We ran DFT-HSE06 on a statistically disordered mixed crystal of Zr0.486Ce0.514O2 (Fm-3m, cubic) and found that its calculated band gap with SOC is 3.32 eV.
When the (0 1 0) surface of LuNbO4 (lutetium niobium oxide) (P2/c, monoclinic) (terminated by 2 O, with Lu beneath, from the bulk band edges) is calculated with DFT-HSE06, the VBM depth below vacuum is 8.60 eV.
We ran DFT-r2SCAN on a (0 0 1)-oriented α″-Fe8N surface (terminated by half a layer of Fe, with Fe beneath) and found that its displacement of surface iron atoms away from the middle of the slab is -0.27 Å.
When the (0 0 1) surface of CuSn2As3 (copper tin arsenide) (Cc, monoclinic) (As-terminated, with 2 As beneath) is calculated with r2SCAN+rVV10, the work function is 5.56 eV.